Computed values

Compound & Symmetry & System & Method & Remark & Specific surface energy [J/m2] & experiment \\
\hline
(100)-oriented ordered Cd0.6Zn0.4S0.6Te0.4 surface & No. 119 & 4.2-Å-thick slab & r²SCAN & - & 0.30 & - \\
(100)-oriented ordered CdS0.25Se0.5Te0.25 surface & No. 121 & 12.2-Å-thick slab & PET-OMAD-S (machine-learned potential) & doubtful: the cell's symmetry or starting geometry may have kept it from a lower structure & 0.64 & - \\
(10-11)-oriented hcp Ag surface & - & 6.6-Å-thick slab & EAM (force field) & - & 0.67 & Ag (Fm-3m): mean surface energy 1.14 J/m² \\
(001)-oriented Pt8Te surface & No. 139 & 7.9-Å-thick slab & r²SCAN & - & 1.59 & - \\
(100)-oriented MgSbSe2Br surface & No. 12 & 13.0-Å-thick slab & SevenNet-0 (machine-learned potential) & - & 0.07 & - \\
(100)-oriented RhAs surface & No. 62 & 11.2-Å-thick slab & WC & doubtful: it includes the strain energy of another functional's geometry & 1.86 & - \\
NiFe & I41/amd & (001) surface, 12.4 Å film & r²SCAN & - & 2.37 & - \\
(100)-oriented ThIrSi3 surface & No. 107 & 4.2-Å-thick slab & HSEsol & doubtful: it includes the strain energy of another functional's geometry & 1.69 & - \\
Zn2InSb2 & P-3m1 & (10-11) surface, 13.4 Å film & GGA-PBEsol & - & 0.37 & - \\
CaSn2Te3 & P-3m1 & (11-20) surface, 8.9 Å film & HISS & doubtful: it includes the strain energy of another functional's geometry & 0.30 & - \\
(11-20)-oriented CsGaBiH surface & No. 156 & 13.6-Å-thick slab & HSE06 & doubtful: it includes the strain energy of another functional's geometry & 0.28 & - \\
(010)-oriented monoclinic Ba2BiSbO6 surface & - & 12.0-Å-thick slab & HSE06 & - & 0.79 & - \\
(0001)-oriented Ti2V4W3 surface & No. 164 & 8.0-Å-thick slab & GGA-PBEsol & - & 3.16 & - \\
(010)-oriented K2HgTe2 surface & No. 12 & 7.0-Å-thick slab & HSE06 & - & 0.10 & - \\
(110)-oriented Ti3InAl2 surface & No. 123 & 8.1-Å-thick slab & r²SCAN & - & 1.65 & - \\
(100)-oriented Ti7Rh surface & No. 71 & 7.7-Å-thick slab & MACE-MPA-0 (machine-learned potential) & - & 1.93 & - \\
(010)-oriented SrAu2AgGe surface & No. 44 & 9.0-Å-thick slab & HSE06 & doubtful: it includes the strain energy of another functional's geometry & 0.70 & - \\
(001)-oriented Sc2Ta3C4 surface & No. 12 & 20.6-Å-thick slab & MACE-MPA-0 (machine-learned potential) & - & 1.59 & - \\
(010)-oriented NbRhNi surface & No. 38 & 3.6-Å-thick slab & MACE-MPA-0 (machine-learned potential) & - & 2.10 & - \\
(10-10)-oriented Ni2AgIn surface & No. 164 & 14.6-Å-thick slab & SG4 & doubtful: it includes the strain energy of another functional's geometry & 1.39 & - \\
(10-10)-oriented Sc2ZnAl3 surface & No. 194 & 13.8-Å-thick slab & SG4 & doubtful: it includes the strain energy of another functional's geometry & 1.55 & - \\
(100)-oriented Sc2Cu2In surface & No. 127 & 7.1-Å-thick slab & LDA & doubtful: it includes the strain energy of another functional's geometry & 1.73 & - \\
Nb2Pt & I4/mcm & (101) surface, 12.0 Å film & GGA-PBEsol & - & 2.63 & - \\
AgZnGaTe3 & Cm & (010) surface, 8.7 Å film & GGA-PBEsol & - & 0.28 & - \\
(11-20)-oriented ZrCrAlC surface & No. 187 & 7.7-Å-thick slab & BEEF-vdW & doubtful: it includes the strain energy of another functional's geometry & 1.84 & - \\
(110)-oriented TiAuZn2 surface & No. 216 & 6.6-Å-thick slab & rev-vdW-DF2 & doubtful: it includes the strain energy of another functional's geometry & 1.46 & - \\
(10-10)-oriented CoPtCu4 surface & No. 164 & 13.5-Å-thick slab & BEEF-vdW & doubtful: it includes the strain energy of another functional's geometry & 1.52 & - \\
Y2Ni2Sn & Immm & (010) surface, 11.1 Å film & LDA & doubtful: it includes the strain energy of another functional's geometry & 1.46 & - \\
(100)-oriented Ag2HgGeSe4 surface & No. 121 & 8.8-Å-thick slab & optPBE-vdW & doubtful: it includes the strain energy of another functional's geometry & 0.48 & - \\
(101)-oriented K2OsO2Cl4 surface & No. 139 & 16.3-Å-thick slab & HSE06 & - & 0.05 & - \\
(100)-oriented Ca2CuFeO3Se surface & No. 129 & 7.6-Å-thick slab & HSE06 & doubtful: it includes the strain energy of another functional's geometry & 0.78 & - \\
Cd5SSe4 & Immm & (100) surface, 5.9 Å film & GGA-PBEsol & - & 0.70 & - \\